Computed values

## B₀.₉₄₆Ga₀.₀₅₄N (space group No. 194), statistically disordered mixed crystal
r²SCAN+rVV10 results
remark: The cell didn't keep the structure that is given, since its layers have bonded to each other (one Ga-N contact between them has closed from 3.33 to 2.06 Å), so its values are those of a distorted form
mean lengths of the given structures bonds (B–N): 1.45 Å
mean lengths of the given structures bonds (Ga–N): 1.79 Å